At the r²SCAN level, tetragonal KLiSmTaO5 (space group #129) shows a mean atomic volume of 13.6 Å3/atom.
At the r²SCAN level, orthorhombic Ca2Ag3 (space group #64) shows a formation energy per atom of -0.26 eV atom⁻¹.
According to r2SCAN+rVV10, the (100) facet of orthorhombic KInSb4 (space group #62) (remark: may be polar) has a surface energy of 0.55 J/m^2.
At the r²SCAN level, the (11-1) surface of W3Al2GeSi3 (space group C2) shows a surface energy of 2.29 J/m^2.